Task: estimate the optB88-vdW//r2SCAN+rVV10 result for the reaction [C5H8N]* + Ru(tmm)(CO)3 → [C5H8N]Ru(tmm)(CO)2* + CO (Ru(tmm)(CO)3 = tricarbonyl(trimethylenemethane)ruthenium) at a full inhibitor layer of pentanenitrile (bound by BuCN → C5H8N* + ½ H2; 2.8 per nm²) on bare (100) face of TiN (in-plane cell area 1.78 nm²) (remark: not checked against measurements; its electronic state is in doubt).
Answer: activation barrier (from the adsorbed state) 1.80 eV

Task: estimate the r2SCAN+rVV10 result for the reaction O-H* + Hf(OtBu)4 → O-Hf(OtBu)3* + tBuOH (Hf(OtBu)4 = tetrakis(tert-butoxo)hafnium) at a full inhibitor layer of (dimethylamino)trimethylsilane (bound by SiMe3(NMe2) + H* → SiC3H9* + C2H7N; 2.5 per nm²) on amorphous HfO₂ film surface with an areal OH density of 6.7/nm² (in-plane cell area 1.19 nm²) (remark: not checked against measurements; a surface atom is drawn up, over an unknown barrier; an unconfirmed saddle; crowded by its periodic images; one patch of a glass that a learned potential made; the top may be a constrained point on the way into the layer).
Answer: activation barrier (from the adsorbed state) 1.49 eV